Calculated properties

With r2SCAN, we obtain for the (311) surface plane of B1 chromium mononitride (terminated by half a layer of N, with Cr beneath) an E_surf of 2.76 J/m^2.

Calculations on the (510) surface plane of Ga3Pd7 [C2/m, #12] (Pd-terminated, with Pd and Pd3Ga3 beneath) with r2SCAN yield an E_surf of 1.40 J/m^2.

With r2SCAN, we obtain for the (110) surface plane of melilite-type Be2F7LiNa2 (terminated by half a layer of Li, with 2 F beneath) an E_surf of 0.52 J/m^2.

Calculations on the (010) surface plane of Ga2Mg4Sr [Cmmm, #65] (terminated by half a layer of Sr, with Ga beneath) with r2SCAN yield an E_surf of 0.96 J/m^2.

With r2SCAN+rVV10, we obtain for the (011) surface plane of Al2Se2SrTe2 [Cccm, #66] (TeSe-terminated, with SrAl2 beneath) an E_surf of 0.30 J/m^2.

Calculations on the (10-10) surface plane of rhodium metal [P63/mmc, #194] (Rh-terminated, with 2 Rh beneath) with r2SCAN yield an E_surf of 2.35 J/m^2.

Calculations on the (001) surface plane of Al2Ge2O7 [C2/c, #15] (Al-terminated, with 2 O beneath) with r2SCAN yield an E_surf of 1.52 J/m^2.

Calculations on the (111) surface of CsCl-type LuCd [Pm-3m] (ending in half a plane of Cd over Lu) with r2SCAN yield an E_surf of 1.32 J/m^2.

With r2SCAN+U+rVV10, we obtain for the (100) surface plane of vanadium tetrafluoride [P21/c, #14] (F-terminated, with F and V beneath) an E_surf of 0.14 J/m^2.

With r2SCAN, we obtain for the (11-20) surface plane of Mo3Se3Tl [P63/m, #176] (terminated by Se (out of MoSe), with Se, Mo (out of MoSe) and Se beneath) an E_surf of 0.18 J/m^2.

Calculations on the (111) surface plane of L12 Rh3V (Rh3V-terminated, with Rh3V beneath) with r2SCAN yield an E_surf of 2.47 J/m^2.

Calculations on the (001) surface plane of cesium tetrathiotungstate [Pnma, #62] (Cs-terminated, with 2 S beneath) with r2SCAN+rVV10 yield an E_surf of 0.20 J/m^2.